DFT results

formula  symmetry  system  theory  remark  E_surf [J m⁻²]  experiment
Al3Sn  I4/mmm  (100) surface, 8.5 Å film  PET-OMAD-S (machine-learned potential)  -  0.70  -
NiPtGe2  P21/m  (010)-oriented surface, film thickness 3.6 Å  GGA-PBE  -  0.89  -
Sn2ZnNiMg2  R3m  (11-20)-oriented surface, film thickness 8.7 Å  GGA-PBEsol  -  0.99  -
T′-CuLa2O4  I4/mmm  (100)-oriented surface, film thickness 5.9 Å  r²SCAN  doubtful: it includes the strain energy of another functional's geometry  1.14  -
ordered Cd0.5Hg0.5Se0.5Te0.5  P3m1  (11-20)-oriented surface, film thickness 6.6 Å  LDA  -  0.28  -
SiGe2N4  P21/m  (010)-oriented surface, film thickness 6.0 Å  GGA-PBEsol  -  2.28  -
ordered Hg0.5Zn0.5Se0.5Te0.5  P3m1  (11-20)-oriented surface, film thickness 4.3 Å  r²SCAN  -  0.18  -
Si2N2O  Cmc21  (010)-oriented surface, film thickness 11.0 Å  PET-OMat-S (machine-learned potential)  -  2.04  -
cuprite-type Ag2O  -  (111)-oriented surface, film thickness 5.4 Å  LDA  doubtful: it includes the strain energy of another functional's geometry  0.77  -
α-Ga2O3  -  (0001)-oriented surface, film thickness 9.0 Å  RPBE+D3  doubtful: it includes the strain energy of another functional's geometry  1.78  -
In2Ga2Sr  Imm2  (010)-oriented surface, film thickness 7.3 Å  PET-OMat-S (machine-learned potential)  -  0.47  -
ordered Cs0.75Rb0.25Br0.5I0.5  R-3m  (10-10)-oriented surface, film thickness 7.4 Å  GGA-PBE  doubtful: it includes the strain energy of another functional's geometry  0.19  -
CsHClF  Ima2  (010)-oriented surface, film thickness 6.9 Å  SevenNet-l3i5 (machine-learned potential)  -  0.11  -
HfN  P63/mmc  (10-10)-oriented surface, film thickness 8.1 Å  PW91  doubtful: it includes the strain energy of another functional's geometry  2.20  -
OsSbSe  P21/c  (001)-oriented surface, film thickness 11.8 Å  GGA-PBE  doubtful: it includes the strain energy of another functional's geometry  1.15  -
ordered Si1.5Ge0.5C  I-4m2  (100)-oriented surface, film thickness 9.7 Å  PET-OMAD-S (machine-learned potential)  -  1.30  -
MgO  Fm-3m  (110) surface, 16.5 Å film  GGA-PBEsol  doubtful: it includes the strain energy of another functional's geometry  2.53  MgO (Fm-3m): mean surface energy = 1 J/m² (298 K, in vacuum)
Hf3Sc  P63/mmc  (0001)-oriented surface, film thickness 10.1 Å  PET-OMAD-S (machine-learned potential)  -  1.54  -
InGaAlBSb4  Cm  (010) surface, 4.3 Å film  PET-MAD-S 1.6 (machine-learned potential)  -  0.39  -
cubic LaH2  -  (311)-oriented surface, film thickness 10.1 Å  RPBE  doubtful: it includes the strain energy of another functional's geometry  1.09  -
PtBaSi3  I4mm  (100)-oriented surface, film thickness 8.8 Å  PET-OMAD-S (machine-learned potential)  -  0.89  -
TaHfCN  R3m  (11-20)-oriented surface, film thickness 9.5 Å  rev-vdW-DF2  doubtful: it includes the strain energy of another functional's geometry  3.34  -
ordered NiGe0.5Si0.5  P21  (001)-oriented surface, film thickness 13.8 Å  GGA-PBEsol  -  0.96  -
TiGeSi  Fdd2  (100) surface, 3.7 Å film  r²SCAN  doubtful: it includes the strain energy of another functional's geometry  1.61  -
Pd  Fm-3m  (110)-oriented surface, film thickness 13.9 Å  LDA  doubtful: it includes the strain energy of another functional's geometry  2.23  Pd (fcc, Fm-3m): mean surface energy = 2.1 J/m²
alpha-Al2O3  R-3c  (0001)-oriented surface, film thickness 6.6 Å  PW91  doubtful: it includes the strain energy of another functional's geometry  1.51  Al2O3 (R-3c): mean surface energy = 1 J/m² (from equilibrium with liquid nickel, sessile drop)
NiCuSb2  P-3m1  (11-20) surface, 8.1 Å film  LDA  doubtful: it includes the strain energy of another functional's geometry  1.03  -
Cu2AgCo  P-6m2  (11-20)-oriented surface, film thickness 7.8 Å  EAM (force field)  -  1.41  -
ZrHfN  Cmmm  (100)-oriented surface, film thickness 11.2 Å  GGA-PBEsol  -  2.34  -
SnS2  I-42d  (110)-oriented surface, film thickness 11.7 Å  r²SCAN  -  0.60  -
MoC  P63/mmc  (10-10) surface, 10.0 Å film  GGA-PBE  doubtful: it includes the strain energy of another functional's geometry  2.16  -
Zn2CaAsSb  P3m1  (11-20)-oriented surface, film thickness 8.5 Å  r²SCAN  doubtful: it includes the strain energy of another functional's geometry  0.57  -